Crystal  Symmetry  Functional  Remark  Total energy with respect to the P6̄m2 structure [meV per atom]
rhombohedral HfZrN₂  R3̄m, no. 166  LDA  doubtful: it includes the strain energy of another functional's geometry  -45.90
NiAs-type ZrTe  P6₃/mmc, no. 194  RPA@r²SCAN  -  74.08
rhombohedral SrAuBi  R3m, no. 160  TM  doubtful: it includes the strain energy of another functional's geometry  5.74
rhombohedral MgCdSe₂  R3̄m, no. 166  PBEsol  -  -28.63